First-principles data

Al3PSbAs (Cm)
functional: GGA-PBE
conduction-band effective mass: 0.15 m₀

tetragonal PtZnO2 (#129), nanosheet, 2-layer slab
functional: LAK
remark: doubtful: the result may have an error that comes from the set-up or the analysis
conduction-band effective mass: 0.20 m₀

triclinic La3Y3TaNbO14 (#1)
functional: r²SCAN
remark: doubtful
conduction-band effective mass: 1.63 m₀

monoclinic Ge4S2SeTe (#6), nanosheet, 1 layer thick
functional: rev-vdW-DF2
conduction-band effective mass: 0.21 m₀

rhombohedral Au3PS3 (#161)
functional: GGA-PBEsol
remark: doubtful
conduction-band effective mass: 0.37 m₀

beta-quartz GeO2 (#180)
functional: r²SCAN
conduction-band effective mass: 0.39 m₀

monoclinic Bi2Sb2Se3STe2 (#6), nanosheet, 2-layer slab
functional: PBE+D3
conduction-band effective mass: 0.11 m₀

rhombohedral YInAl2O6 (#155)
functional: GGA-PBE
conduction-band effective mass: 0.34 m₀